Computed values

SiC: 4H-SiC with 2 N added and 3 C removed, in charge state +2, structure e0cf82 by PBEsol -> energy from the start 0.00 eV
configuration 63156a of 1 Cl and 2 H on Si(001) by PBEsol -> energy from the start -1.08 eV
HfO2: the (−111) surface of monoclinic HfO2 with 1 C, 1 O and 2 H added, structure 25d48f by DFT (r2SCAN) -> energy from the start -1.59 eV
MoSe2: monolayer MoSe2 with 1 F, 1 Mo and 1 O added, and 1 Se removed, structure da97a2 by PBEsol -> energy from the start -0.35 eV
MoS2: monolayer MoS2 with 2 O and 1 H added, and 1 Mo removed, structure 45b812 by PBEsol -> energy from the start -3.53 eV
GaAs: GaAs with 2 N and 1 O added, and 1 As removed, in charge state +1, structure a64d6b by PBEsol -> energy from the start -0.37 eV
GaN: GaN with 1 C, 1 Mg and 1 H added, and 1 Ga and 2 N removed, structure df3cfd by PBEsol -> energy from the start -1.19 eV
Al2O3: α-Al2O3 with 1 C, 1 N and 1 H added, and 1 Al removed, in charge state −1, structure df060c by PBEsol -> energy from the start -8.43 eV
MgO: MgO with 2 B and 1 H added, and 2 Mg removed, in charge state +1, structure 8bcfa3 by PBEsol -> energy from the start -1.97 eV
ZrO2: monoclinic ZrO2 with 2 H added, structure e1e143 by DFT (r2SCAN) -> energy from the start -1.41 eV
Ge: the Ge(001) surface with 3 O and 2 H added, structure cf6257 by PBEsol -> energy from the start 0.17 eV
InP: InP with 1 Be, 1 Mg and 2 H added, and 2 In removed, structure 1283f8 by PBEsol -> energy from the start -0.41 eV